DFT (r2SCAN) gives LiAcZr2N4 (Cmcm) an n-type DOS effective mass of 0.40 mₑ, an effective DOS N_c (T = 300 K) of 6.4e+18 cm⁻³, an energy of the next conduction band above the lowest one of 0.71 eV, a hole effective mass m_p* of 1.1 mₑ, a m_dh* of 2.1 mₑ and a 300 K effective density of valence-band states N_V of 7.6e+19 cm⁻³.
r2SCAN+rVV10 predicts that Fr3Br2F (Cmcm) has a volume per atom of 41 A^3/atom.
DFT (r2SCAN) gives monoclinic Ti8IrSi2 (C2/m) an optical absorption per unit volume of a small spherical particle in water between 400 and 700 nm of 14 μm²/μm³ and an optical absorption per unit volume of a small spherical particle in water between 700 and 1350 nm of 4.7 μm²/μm³.
DFT (r2SCAN) gives CsCl-type NiGa a K_0 of 178 GPa.
DFT (r2SCAN) predicts that tetragonal Rb2PaMoO6 (I4/mmm) has a mean Rb Bader volume of 20.7 Å3, a mean Pa Bader volume of 15.8 Å3, a mean Mo Bader volume of 9.6 Å3 and a mean O Bader volume of 13.5 Å3.
r2SCAN+rVV10 gives Rb2SrCaBr6 (P21/c) a first-neighbor distance r(Ca–Br) of 2.86 Å, a first-neighbor distance r(Sr–Br) of 3.00 Å and a first-neighbor distance r(Rb–Br) of 3.41 Å.
DFT (r2SCAN) gives trigonal SrAu8Bi3 (P3m1) a hyperbolic window width of 0.00 eV and a ⟨ε_2^inter⟩ (800–2500 nm) of 45.
DFT (r2SCAN) predicts that monoclinic ScZrTi2N4 (P2/m) has an elastic stiffness constant C46 of 19.9 GPa.
hybrid DFT (HSE06) predicts that monoclinic Cs2U2O5F2 (C2/m) has a size of the largest magnetic moment inside any uranium atomic sphere of 0.80 μB.
r2SCAN+rVV10 gives orthorhombic C10H18N4O2 (P21212) an E(VB) − E(VB−1) of 0.14 eV.
r2SCAN+rVV10 shifted to the HSE06 gap gives orthorhombic ordered InTe0.75Se0.25 (Pmn21) a theoretical absorption onset relative to the band gap of 0.64 eV, a direct absorption onset at α = 10 μm⁻¹ of 1.65 eV, a direct optical absorption coefficient α at λ = 589 nm of 19 per μm and a limiting efficiency of a 0.5-micrometre-thick solar cell based on the direct absorption spectrum of 9.1 %.
DFT (r2SCAN) gives Rb2C2O4 (Pbam) an E(VB) − E(VB−1) of 0.00 eV.
DFT (r2SCAN) predicts that Zr3Pd2In3 (P-62m) has a plasma frequency of 2.82 eV, a square root of the mean-square Fermi velocity of 2.95 ×10⁵ m/s, a ρ·λ of 22.6 ×10⁻¹⁶ Ω m², a minimum plasma energy ħω_p of 2.06 eV, a ħω_p (max) of 3.92 eV and an electrical resistivity times electron mean free path (ρ·λ) for transport along the best axis of 14.2 ×10⁻¹⁶ Ω m².
DFT (r2SCAN) gives trigonal Ta6C5 (P3112) a DOS at the Fermi level of 0.25 per eV per atom.
DFT (r2SCAN) gives tetragonal ScMg2ZrAg2Au2 (P-4m2) a mean Bader charge on scandium atoms of 1.61 e, a mean Bader charge on magnesium atoms of 1.57 e, a mean Bader charge on zirconium atoms of 1.62 e, a mean Bader charge on silver atoms of -1.17 e and a mean Bader charge on gold atoms of -2.02 e.
DFT (r2SCAN) gives monoclinic Gd5As2O10I (C2/m) a theoretical bandgap energy of 3.2 eV.